First-principles data

Task: estimate the G0W0@ωB97X-D3(BJ)//ωB97X-D3(BJ) result for gaseous aniline.
Answer: binding energy of occupied level 13, counted from the highest, with levels of like energy grouped 19.7 eV